Calculated properties

r2SCAN run on Al2CaO4 (P21) finished: D_calc = 2.94 g cm⁻³, signed distance to the hull of all other phases (positive above) = 15 meV atom⁻¹, cohesion energy = 6.26 eV/atom [expt.: Al2CaO4 (orthorhombic): density 2.98 g/cm³ (single crystal)]
r2SCAN+rVV10 run on RbCrSnS4 (Pm) finished: D_calc = 3.60 g cm⁻³, signed distance to the hull of all other phases (positive above) = -16 meV atom⁻¹, cohesion energy = 3.92 eV/atom